Task: estimate the r²SCAN result for Sb in place of Ge at the interface of PtGe2(100) on Ge(001) (0.78×10¹⁴ per cm²) (remark: the contact is strongly strained; the reference site may not be converged; an idealized interface; this method failed its lab check).
Answer: E(impurity at interface) − E(impurity in bulk Ge) -1.07 eV and E$_{seg}$ (relative to bulk PtGe$_2$) -0.79 eV

Task: estimate the r²SCAN result for the crystalline Ni$_3$Ir–a-HfO$_2$ interface, with 2 O/nm² at the interface (remark: a learned potential made the glass).
Answer: vacuum work function of the separated metal slab 5.591 eV and W$_{sep}$ (unrelaxed) 2.016 J/m^2

Task: estimate the r²SCAN+rVV10 result for orthorhombic NaMgF$_3$(010) covered by tetragonal HfO$_2$(100).
Answer: interfacial work of separation 1.37 J/m^2, closest atomic contact across the interface 2.06 Å and interface dipole 0.07 eV

Task: estimate the r²SCAN+rVV10 result for cubic Au(111) covered by tetragonal Zr$_3$GeO$_8$(101) (remark: an idealized interface; this method failed its lab check).
Answer: reciprocal of the frozen-ion interface capacitance per unit area 2.4 m²/F and EOT increase with ions held fixed 0.8 Å

Q: What does r²SCAN+rVV10 give for C2/c ZrMo2O8(001) on P-62m CaP(10-10)?
A: The interfacial work of separation is 1.55 J/m^2, the closest atomic contact across the interface is 2.24 Å and the interface dipole is 1.55 eV.

Q: What does r²SCAN with HSE06 band edges give for Al on InGaP2(110) (remark: this method failed a lab check: a barrier's change between two contacts on one III–V crystal; this method failed a lab check: a barrier's change between two nitrides or other such compounds on Si or Ge)?
A: The electron injection barrier is 0.83 eV and the hole injection barrier is 0.90 eV.

Q: What does HSE06+SOC give for the AlAs/Si$_{1-x}$Ge$_x$ (x = 0.96875) heterojunction, coherently strained to (110)-oriented GaAs?
A: The valence band offset of the first layer with respect to the second layer is -1.247 eV, the computed E$_g$(first layer) is 1.969 eV and the computed E$_g$(second layer) is 0.720 eV.

Task: estimate the r²SCAN+rVV10 result for tetragonal CuGaS$_2$(110) covered by cubic VRh$_3$(110) (remark: this method failed a lab check: work of separation).
Answer: interfacial work of separation 2.95 J/m^2

Task: estimate the r²SCAN with HSE06 band edges result for the Mo$_3$Os/GaN(10$\bar{1}$0) interface (remark: this method failed its lab check).
Answer: electron injection barrier 1.16 eV and hole injection barrier 1.99 eV

Q: What does r²SCAN+rVV10 give for Ni(111)/Sr-terminated orthorhombic perovskite-structured SrZrO$_3$(101)?
A: The interlayer distance at the interface is 2.43 Å.

Task: estimate the r²SCAN+rVV10 with HSE06 band edges result for a film of cubic GaAs(110) on cubic Si(110), coincidence cell 3 (remark: this method missed its lab check).
Answer: valence band offset of the film with respect to the substrate 0.09 eV and conduction band offset of the film with respect to the substrate 0.28 eV
Measurements on the interface of Si with GaAs find a valence band offset of 0.05 eV (Si's edge is the higher, (110) face, amorphous Si on GaAs(110), photoemission) and a conduction band offset of 0.19 eV (in size, (110) face, amorphous Si on GaAs(110), photoemission).

Task: estimate the r²SCAN+rVV10 result for P4/mmm FePt(001) on Fd-3m MgIn2S4(100).
Answer: closest atomic contact across the interface 2.30 Å and interface dipole -0.56 eV

Task: estimate the r²SCAN+rVV10 result for Co(0001)/ilmenite-structured ZnTiO$_3$(10$\bar{1}$4).
Answer: interlayer distance at the interface 1.37 Å

Task: estimate the r²SCAN result for ZrSi2 on Ge(110).
Answer: interface energy E$_{int}$ 0.46 J/m^2

Q: What does r²SCAN+rVV10 with HSE06 band edges give for P6/mmm TaB2(10-11) on Fm-3m NiO(100) (remark: this method failed a lab check: a barrier's change between two metals on one substrate)?
A: The electron injection barrier is 2.68 eV and the hole injection barrier is 1.94 eV.

Task: estimate the r²SCAN+rVV10 result for Fddd TiSi2(010) on R-3m YOF(0001).
Answer: closest atomic contact across the interface 2.01 Å and interface dipole 1.52 eV